Simulation summary

When Ta<sub>2</sub>Ca<sub>3</sub>O<sub>8</sub> (C2/c, No. 15) is calculated with r²SCAN, the second-order elastic constant C<sub>44</sub> is 48.7 GPa, the second-order elastic constant C<sub>55</sub> is 65.7 GPa, the second-order elastic constant C<sub>66</sub> is 45.9 GPa, the second-order elastic constant C<sub>15</sub> is -23.8 GPa, the second-order elastic constant C<sub>25</sub> is 18.5 GPa and the second-order elastic constant C<sub>35</sub> is -1.5 GPa.